When an interstitial C solute at the symmetric Σ5 (210) grain boundary with tilt axis [001] in CsCl-structure RuAl (0.84 solute atoms per nm²) is calculated with RPBE (remark: not checked against measurements), the most-stable-site segregation energy, bulk RuAl same-site reference, negative when bound is -0.63 eV.